{"formula": "gaseous SiMe3(OCH2CF3)", "case": "name: trimethyl(2,2,2-trifluoroethoxy)silane", "xc": "ωB97M-V//ωB97X-D3(BJ)", "C 2p share of the orbital emptied by vertical ionization [%]": 45, "O 2p share of the orbital emptied by vertical ionization [%]": 35, "H 1s share of the orbital emptied by vertical ionization [%]": 6, "Si 3p share of the orbital emptied by vertical ionization [%]": 5, "root-mean-square radius of the orbital emptied by vertical ionization [Å]": 2.0}
{"formula": "gaseous PhCF3", "case": "name: trifluoromethylbenzene", "xc": "ωB97M-V//ωB97X-D3(BJ)", "C 2p share of the orbital emptied by vertical ionization [%]": 98, "root-mean-square radius of the orbital emptied by vertical ionization [Å]": 1.8}